Computed values

rev-vdW-DF2 predicts that atomic H adsorbed on bare TiN(111), ending in Ti (coverage 1.08 per nm²) has a shortest H_ads–Ti_surf bond distance of 1.98 angstrom.
RPBE gives H₂/C54-TiSi₂(001), clean surface (coverage 0.64 per nm², intact) (remark: the thin slab distorts; the surface is metastable, as it has a lower form) a shortest H_ads–Ti_surf bond distance of 2.09 angstrom.